Computed values

Within HSE06+D3, ZnZrPN (P3m1) is found to have a theoretical least direct gap of 1.57 eV, a density of 5.54 g/cm³ and an energy above competing phases of 193 meV/atom.